Computed values

orthorhombic Ti₃NbSiC₂ in Cmcm, no. 63 was studied in PET-MAD-S 1.6 (machine-learned potential), where its GH equals 118.1 GPa, its modulus of elasticity (Hill average) equals 292.4 GPa, its Poisson's ratio (Hill) equals 0.238, its longitudinal acoustic velocity (polycrystalline average) equals 8.023 km s⁻¹, its transverse sound velocity vt of the polycrystalline aggregate equals 4.707 km s⁻¹ and its θD from the mean sound velocity equals 663.4 K. tetragonal CaFeCoSiGe in P4mm, no. 99 was studied in MACE-MPA-0 (machine-learned potential), where its GH equals 53.72 GPa, its modulus of elasticity (Hill average) equals 136.4 GPa, its elastic stiffness c11 equals 160.0 GPa, its elastic stiffness c12 equals 50.09 GPa, its elastic stiffness c13 equals 79.04 GPa and its elastic stiffness c33 equals 153.3 GPa. Within SevenNet-l3i5 (machine-learned potential), orthorhombic Ti₃Ir₂NiZn₂Si in Amm2, no. 38 is found to have a GH of 47.62 GPa, a modulus of elasticity (Hill average) of 130.2 GPa, a Poisson's ratio (Hill) of 0.367, a longitudinal acoustic velocity (polycrystalline average) of 4.863 km s⁻¹, a transverse sound velocity vt of the polycrystalline aggregate of 2.230 km s⁻¹ and a θD from the mean sound velocity of 307.8 K. trigonal Hg₃Se₂Te in P31m, no. 157 was studied in PET-OMAD-S (machine-learned potential), where its GH equals 12.04 GPa, its modulus of elasticity (Hill average) equals 33.18 GPa, its elastic stiffness c11 equals 61.59 GPa, its elastic stiffness c12 equals 40.10 GPa, its elastic stiffness c13 equals 32.47 GPa and its elastic stiffness c33 equals 74.74 GPa. Cs2Hg2S3 in C2/m was studied in PET-OMAD-S (machine-learned potential), where its GH equals 10.09 GPa, its modulus of elasticity (Hill average) equals 26.34 GPa, its Poisson's ratio (Hill) equals 0.306, its longitudinal acoustic velocity (polycrystalline average) equals 2.482 km s⁻¹, its transverse sound velocity vt of the polycrystalline aggregate equals 1.313 km s⁻¹ and its θD from the mean sound velocity equals 139.2 K. TaRh2Co in Ama2 was studied in PET-OMat-S (machine-learned potential), where its GH equals 109.0 GPa, its modulus of elasticity (Hill average) equals 282.1 GPa, its Poisson's ratio (Hill) equals 0.293, its longitudinal acoustic velocity (polycrystalline average) equals 5.304 km s⁻¹, its transverse sound velocity vt of the polycrystalline aggregate equals 2.868 km s⁻¹ and its θD from the mean sound velocity equals 395.8 K. cubic intermetallic MgCoIrSn in F4̄3m, no. 216 was studied in MACE-MPA-0 (machine-learned potential), where its GH equals 55.19 GPa, its modulus of elasticity (Hill average) equals 146.6 GPa, its elastic stiffness c11 equals 179.3 GPa, its elastic stiffness c12 equals 123.7 GPa, its elastic stiffness c44 equals 87.08 GPa and its Poisson's ratio (Hill) equals 0.328. trigonal manganese rhodium germanide Mn₂Rh₃Ge in P3̄m1, no. 164 (at 6 GPa) was studied in MACE-MPA-0 (machine-learned potential), where its GH equals 72.20 GPa, its modulus of elasticity (Hill average) equals 196.7 GPa, its elastic stiffness c11 equals 361.7 GPa, its elastic stiffness c12 equals 193.9 GPa, its elastic stiffness c13 equals 161.1 GPa and its elastic stiffness c33 equals 383.5 GPa. Within PET-MAD-S 1.6 (machine-learned potential), tetragonal cesium rubidium hydride CsRbH₂ in P4/mmm, no. 123 is found to have a GH of 12.17 GPa, a modulus of elasticity (Hill average) of 28.79 GPa, an elastic stiffness c11 of 47.74 GPa, an elastic stiffness c12 of -0.97 GPa, an elastic stiffness c13 of -0.76 GPa and an elastic stiffness c33 of 45.82 GPa. Within MACE-MPA-0 (machine-learned potential), tetragonal LiCu₂SbSe₄ in I4̄2m, no. 121 is found to have a GH of 13.09 GPa, a modulus of elasticity (Hill average) of 35.34 GPa, an elastic stiffness c11 of 49.24 GPa, an elastic stiffness c12 of 32.26 GPa, an elastic stiffness c13 of 33.50 GPa and an elastic stiffness c33 of 58.14 GPa. Within DFT (LDA), triclinic BiSb₃P₄Te₄ in P1, no. 1 is found to have a GH of 12.37 GPa, a modulus of elasticity (Hill average) of 31.38 GPa and a Poisson's ratio (Hill) of 0.269. Within MACE-MPA-0 (machine-learned potential), tetragonal manganese cobalt phosphide MnCoP in P4/nmm, no. 129 is found to have a GH of 82.16 GPa, a modulus of elasticity (Hill average) of 205.7 GPa, an elastic stiffness c11 of 213.1 GPa, an elastic stiffness c12 of 69.15 GPa, an elastic stiffness c13 of 104.6 GPa and an elastic stiffness c33 of 286.7 GPa. cubic CsSnCl₃ was studied in DFT-PBEsol, where its GH equals 10.80 GPa, its modulus of elasticity (Hill average) equals 28.49 GPa, its elastic stiffness c11 equals 60.20 GPa, its elastic stiffness c12 equals 9.40 GPa and its elastic stiffness c44 equals 5.57 GPa. Within MACE-MPA-0 (machine-learned potential), rhombohedral barium cerium oxide Ba₃Ce₄O₉ in R3, no. 146 is found to have a GH of 32.95 GPa, a modulus of elasticity (Hill average) of 86.58 GPa, an elastic stiffness c11 of 134.1 GPa, an elastic stiffness c12 of 61.47 GPa, an elastic stiffness c13 of 45.22 GPa and an elastic stiffness c33 of 127.8 GPa. Within rVV10, monoclinic C₅H₈Cl₈V₂O₅ in P2₁/c, no. 14 (on the lattice of C5H8Cl8Nb2O5) is found to have a GH of 3.19 GPa, a modulus of elasticity (Hill average) of 8.24 GPa and a Poisson's ratio (Hill) of 0.289. Within MACE-MPA-0 (machine-learned potential), tetragonal SrNbAsO₂ in P4/mmm, no. 123 is found to have a GH of 51.09 GPa, a modulus of elasticity (Hill average) of 134.4 GPa, an elastic stiffness c11 of 245.2 GPa, an elastic stiffness c12 of 120.5 GPa, an elastic stiffness c13 of 45.73 GPa and an elastic stiffness c33 of 202.8 GPa. Within PET-MAD-S 1.6 (machine-learned potential), Cd3HgS2Te2 in Pmm2 is found to have a GH of 14.31 GPa, a modulus of elasticity (Hill average) of 38.95 GPa, a Poisson's ratio (Hill) of 0.361, a longitudinal acoustic velocity (polycrystalline average) of 3.337 km s⁻¹, a transverse sound velocity vt of the polycrystalline aggregate of 1.556 km s⁻¹ and a θD from the mean sound velocity of 167.7 K. rhombohedral CdGeCl₆ in R3̄, no. 148 was studied in SevenNet-0+D3(BJ) (machine-learned potential), where its GH equals 15.38 GPa, its modulus of elasticity (Hill average) equals 39.48 GPa, its elastic stiffness c11 equals 46.43 GPa, its elastic stiffness c12 equals 17.70 GPa, its elastic stiffness c13 equals 21.22 GPa and its elastic stiffness c33 equals 65.30 GPa. Within PET-MAD-S 1.6 (machine-learned potential), tetragonal MgAl₂GeN₄ in I4̄2m, no. 121 is found to have a GH of 115.0 GPa, a modulus of elasticity (Hill average) of 285.4 GPa, an elastic stiffness c11 of 276.7 GPa, an elastic stiffness c12 of 127.3 GPa, an elastic stiffness c13 of 145.7 GPa and an elastic stiffness c33 of 259.9 GPa. Ga4As3P in P-43m was studied in DFT-r2SCAN, where its GH equals 50.70 GPa, its modulus of elasticity (Hill average) equals 124.9 GPa, its elastic stiffness c11 equals 125.4 GPa, its elastic stiffness c12 equals 53.76 GPa and its elastic stiffness c44 equals 64.01 GPa. rhombohedral Cd₂InSbO₆ in R3, no. 146 (on the lattice of Mg2InSbO6) was studied in DFT-PBEsol, where its GH equals 64.24 GPa, its modulus of elasticity (Hill average) equals 178.4 GPa, its elastic stiffness c11 equals 403.6 GPa, its elastic stiffness c12 equals 286.4 GPa and its elastic stiffness c13 equals 218.3 GPa. Within PET-MAD-S 1.6 (machine-learned potential), trigonal barium strontium lithium antimonide BaSrLi₂Sb₂ in P3̄m1, no. 164 is found to have a GH of 23.74 GPa, a modulus of elasticity (Hill average) of 57.12 GPa, an elastic stiffness c11 of 73.04 GPa, an elastic stiffness c12 of 13.36 GPa, an elastic stiffness c13 of 20.82 GPa and an elastic stiffness c33 of 40.14 GPa. Within PET-OMat-S (machine-learned potential), cubic intermetallic WRh₇ in Fm3̄m, no. 225 is found to have a GH of 139.7 GPa, a modulus of elasticity (Hill average) of 355.0 GPa, an elastic stiffness c11 of 390.1 GPa, an elastic stiffness c12 of 191.7 GPa, an elastic stiffness c44 of 175.7 GPa and a Poisson's ratio (Hill) of 0.271. monoclinic intermetallic CrPd₂ in P2₁/m, no. 11 was studied in PET-OMat-S (machine-learned potential), where its GH equals 58.26 GPa, its modulus of elasticity (Hill average) equals 151.4 GPa, its Poisson's ratio (Hill) equals 0.299, its longitudinal acoustic velocity (polycrystalline average) equals 4.557 km s⁻¹, its transverse sound velocity vt of the polycrystalline aggregate equals 2.439 km s⁻¹ and its θD from the mean sound velocity equals 329.1 K. cubic tantalum arsenide TaAs in Fm3̄m, no. 225 was studied in PET-OMAD-S (machine-learned potential), where its GH equals 38.45 GPa, its modulus of elasticity (Hill average) equals 107.0 GPa, its elastic stiffness c11 equals 332.6 GPa, its elastic stiffness c12 equals 80.67 GPa, its elastic stiffness c44 equals 12.25 GPa and its Poisson's ratio (Hill) equals 0.392. Within DFT-HSE06, tetragonal Mn₂Ti₂CSi₂ in I4/mmm, no. 139 (remark: doubtful) is found to have a GH of 81.22 GPa, a modulus of elasticity (Hill average) of 200.5 GPa, an elastic stiffness c11 of 289.5 GPa, an elastic stiffness c12 of 48.52 GPa, an elastic stiffness c13 of 36.62 GPa and an elastic stiffness c33 of 310.0 GPa. monoclinic intermetallic Ni₄AuAgIn₆ in P2/m, no. 10 was studied in PET-OMat-S (machine-learned potential), where its GH equals 34.62 GPa, its modulus of elasticity (Hill average) equals 92.08 GPa, its Poisson's ratio (Hill) equals 0.330, its longitudinal acoustic velocity (polycrystalline average) equals 3.950 km s⁻¹, its transverse sound velocity vt of the polycrystalline aggregate equals 1.990 km s⁻¹ and its θD from the mean sound velocity equals 247.0 K. Within MACE-MPA-0 (machine-learned potential), hexagonal intermetallic FePdNi in P6̄m2, no. 187 is found to have a GH of 66.02 GPa, a modulus of elasticity (Hill average) of 174.2 GPa, a relative energy E_rel (reference: C2/m structure) of 64.34 meV/atom, a Poisson's ratio (Hill) of 0.320, a longitudinal acoustic velocity (polycrystalline average) of 5.169 km s⁻¹ and a transverse sound velocity vt of the polycrystalline aggregate of 2.662 km s⁻¹. orthorhombic intermetallic Rh₂NiCuAl₄ in Amm2, no. 38 (on the lattice of Co2NiCuAl4) was studied in PET-OMat-S (machine-learned potential), where its GH equals 83.87 GPa, its modulus of elasticity (Hill average) equals 224.7 GPa, its Poisson's ratio (Hill) equals 0.339, its longitudinal acoustic velocity (polycrystalline average) equals 6.793 km s⁻¹, its transverse sound velocity vt of the polycrystalline aggregate equals 3.350 km s⁻¹ and its θD from the mean sound velocity equals 487.6 K. Within SevenNet-0 (machine-learned potential), trigonal magnesium mercury zinc telluride Mg₂HgZnTe₄ in P3m1, no. 156 is found to have a GH of 11.21 GPa, a modulus of elasticity (Hill average) of 30.46 GPa, an elastic stiffness c11 of 50.50 GPa, an elastic stiffness c12 of 29.79 GPa, an elastic stiffness c13 of 26.04 GPa and an elastic stiffness c33 of 57.63 GPa. CrTi3C2N2 in P3m1 (on the lattice of CrMo3C2N2) was studied in MACE-MPA-0 (machine-learned potential), where its GH equals 118.8 GPa, its modulus of elasticity (Hill average) equals 312.4 GPa, its elastic stiffness c11 equals 477.6 GPa, its elastic stiffness c12 equals 167.8 GPa, its elastic stiffness c13 equals 185.2 GPa and its elastic stiffness c33 equals 509.5 GPa. cubic intermetallic HfZrOsCo in F4̄3m, no. 216 was studied in MACE-MPA-0 (machine-learned potential), where its GH equals 69.20 GPa, its modulus of elasticity (Hill average) equals 184.1 GPa, its elastic stiffness c11 equals 271.3 GPa, its elastic stiffness c12 equals 134.8 GPa, its elastic stiffness c44 equals 69.85 GPa and its Poisson's ratio (Hill) equals 0.330.